| formula | space group | functional | remark | result |
|---|---|---|---|---|
| Y4BiAs2 | Cmcm | r2SCAN+rVV10 | - | net spin moment (with spin-orbit coupling) 0.34 μB per formula unit |
| BaLaMnO4 | Pnma | r2SCAN+U | - | field gradient Vzz (Ba) 8.45 ×10²¹ V/m²; field gradient's asymmetry (Ba) 0.02; quadrupole coupling size (Ba) 48.2 MHz; highest NQR line (Ba) 24.1 MHz; field gradient Vzz (La) 9.74 ×10²¹ V/m²; field gradient's asymmetry (La) 0.10 |
| Sr3AuSn3 | C2/m | r2SCAN | metallic, and in good metals electrons carry most of the heat | bulk over shear modulus 1.51; longitudinal sound speed 3.53 km/s; transverse sound speed 2.09 km/s; mean sound speed 2.32 km/s; Debye temperature 219 K; minimum lattice thermal conductivity 0.43 W/(m K) |
| Pd4GaAl3 | R-3m | r2SCAN | - | colour CIELAB (L*) 72; colour CIELAB (a*) 33; colour CIELAB (b*) 18; colour CIELAB (C*) 37 |
| YBi2O4At | P4/mmm | r2SCAN | - | electrons per atom (filled shells, Y 4d) 1.1; band centre from the valence band top (filled shells, Y 4d) -3.93 eV; electrons per atom (filled shells, Bi 6s) 1.7; band centre from the valence band top (filled shells, Bi 6s) -9.37 eV; electrons per atom (filled shells, Bi 6p) 1.5; band centre from the valence band top (filled shells, Bi 6p) -4.33 eV |
| Sr6Gd2Al4O15 | C2 | r2SCAN | - | calculated band gap 4.64 eV |
| C16H26Cl2N4O4Pt | P-1 | r2SCAN+rVV10 | - | hole mass (at 6° from a) 1.8 m_e; hole mass (at 24° from [1−10]) 4.2 m_e; hole mass (normal to the ab plane) 39 m_e |
| Ba3WN4 | Pmn21 | r2SCAN | - | mean Bader basin volume (Ba) 28.4 Å³; mean Bader basin volume (W) 13.6 Å³; mean Bader basin volume (N) 20.0 Å³ |